| crystal | symmetry | functional | R(450 nm) [%] | R(550 nm) [%] | R(633 nm) [%] | R(650 nm) [%] |
|---|---|---|---|---|---|---|
| SnInPd6Ba2 | No. 12 | r2SCAN | 56 | 54 | 50 | 50 |
| InZnIrRh | No. 216 | r2SCAN | 50 | 52 | 52 | 52 |
| Fe12Nd2P7 | No. 174 | r2SCAN | 46 | 50 | 52 | 53 |
| AgInBi2 | P4/mmm | r2SCAN+rVV10 | 73 | 70 | 69 | 68 |
| BiCdSb | No. 5 | r2SCAN+rVV10 | 67 | 68 | 67 | 66 |
| RhNiNb | No. 38 | r2SCAN | 57 | 56 | 58 | 57 |
| AlScY2 | No. 44 | r2SCAN | 53 | 54 | 52 | 53 |
| AuAg5Sr6 | No. 65 | r2SCAN | 52 | 42 | 37 | 37 |
| La3ScIn12 | P4/mmm | r2SCAN | 67 | 72 | 73 | 73 |
| Ga2Zn10Y | No. 69 | r2SCAN | 74 | 73 | 70 | 70 |
| Zr3Pd2PtGa3 | P-6 | r2SCAN | 49 | 56 | 55 | 56 |
| Ag3CuCa2 | No. 69 | r2SCAN | 62 | 71 | 70 | 68 |